Simulation summary

crystal  case  method  remark  intrinsic-atomic-orbital (IAO) charge of N (ground state) [e]
GaN with SiO2 films on its polar faces  N atom (bonded to 1 Si at 1.89 Å and 3 Ga at 1.95 to 2.00 Å; bonded to the added Si; 1.3 Å into the GaN from the interface at the Ga face (0001) of GaN) at a Ga dangling bond (backed by three N) with Si in place of the Ga (charge 0; 0.6 Å into the GaN from the interface at the Ga face (0001) of GaN) in a stack  HSE06  one small model of the interface  -0.87
SiO2 on Si3N4 (model 2)  N atom (bonded to 3 Si at 1.73 to 1.77 Å; 3.2 Å from the defect's centre; 5.2 Å into the amorphous Si3N4 from the other interface) at a Si dangling bond (backed by three N) (charge -1; 5.4 Å into the amorphous Si3N4 from the interface) in a stack  HSE06  one small model of the interface; the defect has rebonded away from its first site  -1.11
SiO2 on the polar faces of Al0.25Ga0.75N  N atom (bonded to 1 Al at 1.79 Å and 3 Ga at 1.88 to 2.24 Å; 2.2 Å from the defect's centre; 1.5 Å into the Al0.25Ga0.75N from the interface at the metal face (0001) of Al0.25Ga0.75N) at a Ga dangling bond (backed by three N) (charge -1; 0.2 Å into the Al0.25Ga0.75N from the interface at the metal face (0001) of Al0.25Ga0.75N) in a stack  HSE06  one small model of the interface  -0.96